First-principles data

Si-substituted Σ5 (310)[001] STGB (Al site) of CsCl-type RuAl, 1.18 at/nm² of solute
functional: DFT-r2SCAN
remark: not checked against measurements
energy of segregation from the same kind of site in bulk RuAl to the most stable site (negative if bound): -0.28 eV